Computed values

tetragonal Ag₂CuSnTe₄ (I4̄2m, tetragonal)
functional: hybrid DFT (HSE06)
computed bandgap energy: 0.00 eV

NiCu4In (P6/mmm)
functional: hybrid DFT (HSE06)
computed bandgap energy: 0.00 eV

rhombohedral Bi₂O₄Sr (R3̄m, rhombohedral), uniaxial strain ε = +4.5% along [112̄0]
functional: HSE06+D3(BJ)
computed bandgap energy: 2.99 eV

In2Ga2S3Se (Cm), +3% biaxial strain in the (100) plane
functional: LDA (VWN)
computed bandgap energy: 0.22 eV

rhombohedral CdCl₆Si (R3̄, rhombohedral)
functional: GW (G0W0 from r²SCAN)
computed bandgap energy: 4.64 eV

MgSn4Se5 (C2/m), on the lattice of MgPb4Se5
functional: PBE0
computed bandgap energy: 1.03 eV

triclinic Cl₂Se₂Zr (P1̄, triclinic)
functional: HISS+SOC
computed bandgap energy: 2.46 eV

rhombohedral AlN₄Y₃ (R3m, rhombohedral), in the unit cell of In₃AlN₄
functional: optB86b-vdW
computed bandgap energy: 1.82 eV